DFT results

Compound  Space group  Case  Functional  Bulk modulus B0 [GPa]
Li2V2SeTe3  P3m1  pressure: 4 GPa  PBEsol  76
Rb2NiH4  I4/mmm  -  r²SCAN  16